crystal & symmetry & method & remark & result & expt. \\
\hline
palladium platinum phosphide PdPt₂P & Cmcm & DFT-r2SCAN & - & states at Fermi level with spin-orbit coupling 0.32 per eV per atom & - \\
bismuth scandium oxide BiScO₃ & R3m & r2SCAN shifted to the HSE06 gap & - & refractive index at long wavelengths 2.17; electronic permittivity 4.69; refractive index at 589 nm 2.23; birefringence at long wavelengths 0.028; birefringence at 589 nm 0.040; Abbe number 25 & - \\
strontium magnesium tungsten nitride Sr₂MgWN₄ & Pmmn & DFT-r2SCAN & elastically unstable & elastic constant (C44) -31.9 GPa; elastic constant (C55) 30.7 GPa; elastic constant (C66) 58.7 GPa & - \\
chromium gallium aluminum carbide Cr₄GaAlC₂ & P6̄m2 & DFT-r2SCAN & - & electrons per atom (filled shells, Al 3p) 2.2; band centre from the Fermi level (filled shells, Al 3p) -3.72 eV; electrons per atom (filled shells, C 2p) 3.2; band centre from the Fermi level (filled shells, C 2p) -4.92 eV & - \\
Zr₂As₂TeS & Imm2 & DFT-r2SCAN & - & reflectance (450 nm) 41 %; reflectance (550 nm) 44 %; reflectance (633 nm) 44 %; reflectance (650 nm) 45 % & - \\
Y-Rh-Ir-Zn compound Y₂RhIrZn & Imm2 & DFT-r2SCAN & - & absorption of a small sphere in water (400 to 700 nm) 15 μm²/μm³; absorption of a small sphere in water (700 to 1350 nm) 6.2 μm²/μm³ & - \\
Sr-Y-Pd-Ga compound SrYPd₂Ga₂ & P3̄m1 & DFT-r2SCAN & - & field gradient Vzz (Pd) 9.12 ×10²¹ V/m²; field gradient's asymmetry (Pd) 0.00; quadrupole coupling size (Pd) 146 MHz; highest NQR line (Pd) 43.7 MHz; field gradient Vzz (Ga) 13.1 ×10²¹ V/m²; field gradient's asymmetry (Ga) 0.00 & - \\
Cr-Al compound CrAl₃ & C2/m & DFT-r2SCAN & - & formation energy -0.1 eV/atom & CrAl3 (phase not stated): formation enthalpy = -12 kcal/mol (298 K) \\